Simulation summary

When a slab model of the monoclinic ZrO₂ (001) surface (P21/c, free-standing, 6 cation layers) (Al-doped on Zr sites in a 2×1 cell, 2 Al and 1 O vacancy per 54 Å² cell, bare, dopants in the outermost cation layer) is calculated with LDA on r²SCAN+rVV10 geometries (remark: not checked against measurements), the solution energy relative to corundum and monoclinic ZrO₂ is 0.377 eV per Al and the change in the vacuum level difference across the slab relative to the undoped slab (surface closer to the dopants minus surface farther away) is 0.03 eV.